Calculated properties

1. ClO2GeF5 (space group #20): r2SCAN+rVV10 me* along c 11 m_e, effective electron mass in the a direction 13 m_e
2. CdSr2Cl6 (space group #14): r2SCAN+rVV10 atomic volume 26 Å³ per atom